Computed values

r2SCAN+rVV10 predicts that a top Hf atom (originally bonded to 4 O and 3 Cl) carrying 1 acnac (the surface has 1 Cl fewer; acnac = 4-iminopent-2-en-2-olate) on chlorinated m-HfO2(-111) with 9.2 Cl/nm² (1.31 nm² cell) (remark: includes the strain of a crowded layer) has a Bader charge of the Hf atom of 2.60 e, a total Bader charge of the ligands of -0.51 e, an outward displacement of the Hf atom of 2.74 Å, a length of the Hf atom's shortest bond to the surface of 2.06 Å and a number of the Hf atom's remaining bonds to the surface of 3.